First-principles data

Formula  Space group  System  Functional  Near-Fermi-level density of states (DOS, window half-width ≈ 0.4 eV) [states/eV per atom]
Ni6TlAlN2  P4/mmm  neutral interstitial B, simulation box of 40 atoms  r²SCAN  0.418